r2SCAN+rVV10 run on Ti₃AlC₂(0001) deposited on AlN(0001)A finished: minimum interfacial distance = 1.98 Å, interface dipole potential = -0.700 eV
r2SCAN+rVV10 run on Pd₅B₂(100) deposited on 4H SiC(11-20) finished: minimum interfacial distance = 2.10 Å, interface dipole potential = -0.877 eV
r2SCAN+rVV10 run on Pt(111) deposited on ScTaO₄(110) finished: minimum interfacial distance = 2.08 Å, interface dipole potential = 0.979 eV
r2SCAN+rVV10 run on CoPt(100) deposited on SnO₂(100) finished: minimum interfacial distance = 2.04 Å
r2SCAN+rVV10 run on VTc(110) deposited on InF₃(10-14) finished: minimum interfacial distance = 1.95 Å, interface dipole potential = -2.67 eV
r2SCAN+rVV10 run on TiTe₂(0001) deposited on NaH(100) finished: minimum interfacial distance = 3.28 Å, interface dipole potential = 0.604 eV
r2SCAN+rVV10 run on NiSb(10-10) deposited on SrO(100) finished: minimum interfacial distance = 3.32 Å, interface dipole potential = 1.16 eV
r2SCAN+rVV10 run on Al(100) deposited on BaSnO₃(100) finished: minimum interfacial distance = 1.89 Å, interface dipole potential = 1.66 eV
r2SCAN+rVV10 run on NbAs₂(001) deposited on hexagonal GaN(10-10) finished: minimum interfacial distance = 2.09 Å, interface dipole potential = -0.511 eV
r2SCAN+rVV10 run on CaCl₂(010) deposited on B₄C(010), fit 2 finished: minimum interfacial distance = 1.82 Å, interface dipole potential = 0.652 eV
r2SCAN+rVV10 run on Ga(111) deposited on cubic C(110), fit 4 finished: minimum interfacial distance = 2.02 Å
r2SCAN+rVV10 run on Pnma SrRuO3(100) on Fm-3m K2Te(110) finished: minimum interfacial distance = 2.61 Å, interface dipole potential = 1.67 eV
r2SCAN+rVV10 run on WSi₂(001) deposited on AlN(10-10) finished: minimum interfacial distance = 1.81 Å, interface dipole potential = 1.16 eV
r2SCAN+rVV10 run on Ta(100) deposited on BaTe(100) finished: minimum interfacial distance = 2.93 Å, interface dipole potential = 1.29 eV
r2SCAN+rVV10 run on NbSe₂(0001) deposited on SnF₄(001) finished: minimum interfacial distance = 3.08 Å, interface dipole potential = -1.32 eV
r2SCAN+rVV10 run on NiS(10-11) deposited on Li₂Se(111) finished: minimum interfacial distance = 2.29 Å, interface dipole potential = 1.37 eV
r2SCAN+rVV10 run on SiTe₂(10-10) deposited on KH(100) finished: minimum interfacial distance = 3.28 Å, interface dipole potential = 0.556 eV
r2SCAN+rVV10 run on Im-3m Cs(110) on F-43m ZnS(110) finished: minimum interfacial distance = 3.29 Å, interface dipole potential = -1.85 eV
r2SCAN+rVV10 run on MoC(11-20) deposited on SnO₂(101), fit 2 finished: minimum interfacial distance = 1.34 Å, interface dipole potential = -1.36 eV
r2SCAN+rVV10 run on Al(111) deposited on CaMg₂As₂(0001) finished: minimum interfacial distance = 2.59 Å, interface dipole potential = 0.716 eV
r2SCAN+rVV10 run on Fm-3m Pt(100) on Pnma PbCl2(001), fit 3 finished: minimum interfacial distance = 2.37 Å, interface dipole potential = 1.14 eV
r2SCAN+rVV10 run on PdCu₃(110) deposited on AgI(110) finished: minimum interfacial distance = 2.59 Å, interface dipole potential = -1.64 eV
r2SCAN+rVV10 run on RuAl(100) deposited on SrO(100) finished: minimum interfacial distance = 2.24 Å, interface dipole potential = 2.96 eV
r2SCAN+rVV10 run on Si(111) deposited on Ba₅Nb₄O₁₅(0001) finished: minimum interfacial distance = 3.29 Å
r2SCAN+rVV10 run on Ru(10-11) deposited on B₄C(010) finished: minimum interfacial distance = 1.98 Å, interface dipole potential = 0.463 eV
r2SCAN+rVV10 run on MnIr(110) deposited on cubic C(110) finished: minimum interfacial distance = 1.94 Å
r2SCAN+rVV10 run on HfB₂(10-11) deposited on ZnSe(110) finished: minimum interfacial distance = 2.05 Å, interface dipole potential = 0.352 eV
r2SCAN+rVV10 run on Ta₂N(0001) deposited on LaBr₃(10-10) finished: minimum interfacial distance = 2.44 Å, interface dipole potential = 0.0912 eV
r2SCAN+rVV10 run on Fm-3m Al(100) on P4/nmm WO3(001) finished: minimum interfacial distance = 1.77 Å, interface dipole potential = -1.52 eV
r2SCAN+rVV10 run on Si(100) deposited on ZnAs₂(100) finished: minimum interfacial distance = 2.33 Å
r2SCAN+rVV10 run on Fm-3m Pt(100) on I-42d ZnSnSb2(100) finished: minimum interfacial distance = 2.48 Å, interface dipole potential = 1.07 eV
r2SCAN+rVV10 run on Ti₂C(100) deposited on MgO(100), fit 2 finished: minimum interfacial distance = 2.09 Å, interface dipole potential = 1.49 eV